Task: estimate the optB88-vdW result for SnCd5Se3TeS2 in Cm (on the lattice of SnGe5Se3TeS2).
Answer: computed E<sub>g</sub> 0.00 eV

Q: What does M05 give for BeMg<sub>3</sub>S<sub>2</sub>Se<sub>2</sub> in R3m ((10-10)-plane biaxial strain: -0.75%)?
A: The computed E<sub>g</sub> is 4.88 eV.

Q: What does HSE06 give for O<sub>6</sub>SnTa<sub>2</sub> in C2/m?
A: The computed E<sub>g</sub> is 3.15 eV.

Task: estimate the HSE06 result for CdPb<sub>2</sub>S<sub>5</sub>Sn<sub>2</sub> in R-3m ((0001)-plane biaxial strain: +1%).
Answer: computed E<sub>g</sub> 0.66 eV

Task: estimate the HSE06 result for AsBiTe in Pnma.
Answer: computed E<sub>g</sub> 0.53 eV

Q: What does HSE06 give for molybdenum triboride in R-3m?
A: The computed E<sub>g</sub> is 0.00 eV.

Task: estimate the GGA-PBEsol result for Cu<sub>6</sub>GeSe<sub>8</sub>W in F-43m.
Answer: computed E<sub>g</sub> 0.00 eV
Experimentally, Cu6GeSe8W (hexagonal) has a band gap of 1.59 eV (polycrystal).

Q: What does GGA-PBEsol give for C4H7BrINTe2 in Cc (+2% uniaxial strain along [001], other dimensions held)?
A: The computed E<sub>g</sub> is 1.63 eV.

Task: estimate the HSE06+D3(BJ) result for C<sub>17</sub>H<sub>10</sub>N<sub>5</sub>O<sub>8</sub>S<sub>4</sub> in P-1.
Answer: computed E<sub>g</sub> 1.04 eV

Task: estimate the HSE06 result for ScAgZn6 in P4/mmm.
Answer: computed E<sub>g</sub> 0.00 eV

Task: estimate the GGA-PBEsol result for Li4Pd2GaAl in P-6m2.
Answer: computed E<sub>g</sub> 0.00 eV

Task: estimate the HSE03 result for Ce<sub>2</sub>Cl<sub>5</sub>O<sub>2</sub> in Cmmm ((010)-plane biaxial strain: -2.25%).
Answer: computed E<sub>g</sub> 0.00 eV